Calculated properties

Calculations on Cl on C's site in C (Fd-3m) (net spin 2 μB at charge -1 and 1 μB at charge -2) with HSE06 hybrid DFT (remark: such energies were too low in their lab check) yield a Franck-Condon photoionization energy for electron release from charge -2 of 0.24 eV and an E_em for hole capture at q = -2 (vertical, if radiative) of 5.05 eV. Calculations on B_C–H_i in 4H-CSi (quasi-cubic C site, spin moment 1 μB in charge state -1 and 0 μB in charge state -2) with DD-r2SCAN (remark: one charge is never the lowest (negative U); the pair isn't bound at some charges; such values missed their lab check) yield a Franck-Condon photoionization energy for electron release from charge -2 of 2.07 eV and an E_em for hole capture at q = -2 (vertical, if radiative) of 1.43 eV. Calculations on C on O's site next to interstitial Li in α-quartz SiO2 (P3221) (net spin 1 μB at charge +2 and 2 μB at charge +1, in a metastable form at charge +1) with HSE06 hybrid DFT (remark: one charge is never the lowest (negative U); the pair isn't bound at some charges; such energies were too low in their lab check) yield a Franck-Condon photoionization energy for electron release from charge +1 of 6.01 eV and an E_em for hole capture at q = +1 (vertical, if radiative) of 1.81 eV. Calculations on Ca_Ga–v_O in monoclinic Ga2O3 (Ga site with 4 O neighbours at a mean 1.84 Å and O site with 3 Ga neighbours at a mean 1.91 Å, magnetic moment 2 μ_B at q = +3 and 1 μ_B at q = +2) with DD-r2SCAN (remark: the host also self-traps holes; such values missed their lab check) yield a vertical photoionization energy for hole emission from charge state +3 of 2.62 eV. Calculations on v_Sn in rutile O2Sn (P4_2/mnm, No. 136) (spin state with total moment 2 μB for defect charge -2 and 1 μB for defect charge -3) with DD-r2SCAN (remark: one charge is never the lowest (negative U); such values missed their lab check) yield a Franck-Condon photoionization energy for electron release from charge -3 of 2.38 eV and an E_em for hole capture at q = -3 (vertical, if radiative) of 1.61 eV. Calculations on Sb_Ga in GaP (spin state with total moment 0 μB for defect charge 0 and 1 μB for defect charge -1) with r2SCAN meta-GGA (remark: one charge would lose its carrier to a band; such energies were too low in their lab check) yield a Franck-Condon photoionization energy for electron release from charge -1 of 0.28 eV and an E_em for hole capture at q = -1 (vertical, if radiative) of 1.57 eV. With DD-r2SCAN, we obtain for Ga_Si–Ga_Si in Si (spin state with total moment 1 μB for defect charge -1 and 0 μB for defect charge -2) (remark: the pair isn't bound at some charges; such values missed their lab check) a Franck-Condon photoionization energy for electron release from charge -2 of 0.46 eV, an E_em for hole capture at q = -2 (vertical, if radiative) of 0.69 eV and a vertical photoionization energy for hole emission from charge state -1 of 1.10 eV. Calculations on F_O in cubic O3Y2 (total magnetic moment 1 μB for q = 0 and 0 μB for q = -1, metastable configuration at q = -1) with HSE06 hybrid DFT (remark: a lower electronic state was found; such energies were too low in their lab check) yield a Franck-Condon photoionization energy for electron release from charge -1 of 1.05 eV. Calculations on Mg_In in bixbyite In2O3 (In site with 6 O ligands, mean bond length 2.19 Å, net spin moment 2 μB when the charge is +1 and 1 μB when it is 0) with r2SCAN meta-GGA (remark: the same atoms are lower as another defect; one charge would lose its carrier to a band; the host also self-traps holes; such energies were too low in their lab check) yield a vertical photoionization energy for hole emission from charge state +1 of 0.24 eV. Calculations on H_i in α-quartz GeO2 (P3_121, No. 152) (spin state with total moment 1 μB for defect charge 0 and 0 μB for defect charge -1) with r2SCAN meta-GGA (remark: one charge is never the lowest (negative U); such energies were too low in their lab check) yield a Franck-Condon photoionization energy for electron release from charge -1 of 3.10 eV and an E_em for hole capture at q = -1 (vertical, if radiative) of 1.12 eV. Calculations on Sc_Hf–H_i in HfO4Zr (Pc, No. 7) (total magnetic moment 1 μB for q = +1 and 0 μB for q = 0, metastable configuration at q = +1) with HISS (remark: the host also self-traps holes; such values missed their lab check) yield a vertical photoionization energy for hole emission from charge state +1 of 2.47 eV. With DD-r2SCAN, we obtain for F_N–Sc_Ga in GaN (spin state with total moment 0 μB for defect charge +2 and 1 μB for defect charge +1) (remark: one charge is never the lowest (negative U); such values missed their lab check) a Franck-Condon photoionization energy for electron release from charge +1 of 2.33 eV and an E_em for hole capture at q = +1 (vertical, if radiative) of 1.36 eV.